1. R3m-phase InGaZnO4 doped on the Ga site at Pb/(Pb + Ga) = 25 at.% (3.1×10²¹ Pb atoms/cm³), crystal with Ga and Zn in separate layers, periodic array of neutral dopants, at the undoped r2SCAN lattice, no spin-orbit coupling: r2SCAN meta-GGA (remark: not checked against measurements; its carriers are neither clearly free nor bound) mean energy of the Pb s level in the conduction band (above the valence band edge) 2.04 eV, bottom of the Pb s level in the conduction band (above the valence band edge) 1.24 eV, top of the Pb s level in the conduction band (above the valence band edge) 2.33 eV, filling of the Pb s level in the conduction band 46 %, share on Pb of the Pb s level in the conduction band 33 %